1. monoclinic MoCuSr3O6 (C2/c, No. 15): PBEsol mean distance from the Mo site to its 6 nearest neighbours 1.983 Å
2. monoclinic RuMoCa2O6 (C2/m, No. 12): r2SCAN mean distance from the Mo site to its 6 nearest neighbours 2.004 Å
3. monoclinic Sn2TiMoSe8 (C2/m, No. 12): r2SCAN mean distance from the Mo site to its 6 nearest neighbours 2.551 Å
4. monoclinic MoVS4 (C2/m, No. 12): rVV10 mean distance from the Mo site to its 6 nearest neighbours 2.424 Å